First-principles data

With DFT-r2SCAN, we obtain for carbon at the nitrogen position (site 7 of 8) in ordered Ge0.5Si2.5N4 (space group Pm, #6) (dopant: C, 12.5%) a net magnetic moment of the simulation cell (spin only) of 1 μ_B and a maximum local spin moment of 0.381 μ_B.
Calculations on a (11-20) slab of Ga2PBi (space group R3m, #160) (4.2 Å thin film) with DFT-PBE yield an electron affinity of 3.64 eV.
With TPSS, we obtain for NbTa5N6 (space group P-62m, #189) a density of states within about 0.4 eV of the Fermi energy of 0.110 states/eV per atom.
With DFT-PBE, we obtain for a (111) slab of Fe (elemental iron) (space group Fm-3m, #225) (3.9 Å thin film) a density of states within about 0.2 eV of the Fermi energy of 1.823 states/eV per atom, a spin polarization near EF of 39.58 % and a maximum local spin moment of 0.542 μ_B.